When an F atom (bonded to Al) of intact adsorbed AlF3 on α-cristobalite SiO2(101) with 4.9 single silanols per nm² (coverage 0.61 per nm²) is calculated with r²SCAN on r²SCAN+rVV10 geometries, the atoms-in-molecules (AIM) charge on F in the ground state is -0.84 e, the Bader charge on F in the core-hole state, including the charge of the hole is 0.03 e and the number of electrons gained by the adsorbate on core-hole formation from Bader analysis, which overestimates the charge transfer is 0.07.

We ran r2SCAN on an O atom (bonded to 2 In and 2 Zn at 1.97 to 2.30 Å) in amorphous InZnO_x (In/Zn = 2/1) (no defects, quench #2) (remark: such values missed their lab check; a learned potential made the glass) and found that its oxygen-17 quadrupolar coupling C_Q is 2.42 MHz and its quadrupole asymmetry parameter η is 0.38.

When anatase TiO₂ with 1 Ti replaced by Sn in a supercell of 8 formula units ((101) epilayer, biaxial strain +2%, SG Cm) is calculated with r²SCAN+rVV10 (remark: not checked against measurements), the strain energy relative to the unstrained cell is 25.1 meV per formula unit and the in-plane stress (σ_xx + σ_yy)/2 (tensile positive) is 5.6 GPa.

When a C dangling bond (backed by three Si) with added NH2 near the interface of SiO2 on the polar faces of 4H-SiC (d = 0.9 Å into 4H-SiC, interface 2: SiO₂/C-face 4H-SiC(0001̄)) is calculated with r2SCAN (remark: one site in one model; a lower structure may be missing; the same calculation in HSE06 missed its lab check), the Fermi level above the 4H-SiC VBM at which charge states +1 and 0 have equal formation energy is 0.32 eV.

We ran HSE06 on r²SCAN+rVV10 geometries on 2H-MoS2 (P63/mmc) with Ta on 4.17% of the Mo sites (7.7×10²⁰ cm⁻³) (bulk layered crystal, periodic array of neutral dopants, at the undoped r2SCAN+rVV10 lattice, no spin-orbit coupling) (remark: not checked against measurements) and found that its Fermi-surface band velocity as a fraction of the undoped band's, corrected for folding by the dopant superlattice is 0.99, its spectral weight retained by the unfolded band at E_F is 86 %, its fraction of the band's weight on tantalum at the Fermi surface is 5.2 % and its fraction of the band on the replaced host atom prior to doping, at the Fermi surface is 2.9 %.

We ran RPBE//rev-vdW-DF2 on CH₃CH(CH₂)OH adsorbed on the Cu (111) facet (remark: the same calculation in rev-vdW-DF2 missed its lab check) and found that its formation energy referenced to gas-phase CH₄, H₂O and H₂ is 3.93 eV.

When the reaction SiHF* → SiH* + F* on Ir(111) is calculated with r²SCAN+rVV10//rev-vdW-DF2 (remark: not checked against measurements), the energy change of the surface reaction, each species adsorbed on its own is 1.05 eV.

When the reaction Si-Si + H2 → Si-H + H-Si of one molecule with one Si-Si bond in hydrogenated a-Si containing 10 atomic percent hydrogen (represented by H₁₂Si₁₀₈) (at one 2.43 Å bond picked for a low product, with the attacked Si bonded to 4 Si, and the leaving Si to 4 Si at angles of 62°, 91° and 119° to the bond, before the molecule comes) is calculated with r²SCAN+rVV10 (remark: a learned potential made the glass), the Bader charge on the attacked Si atom is -0.12 e and the q_Bader(leaving Si) is -0.11 e.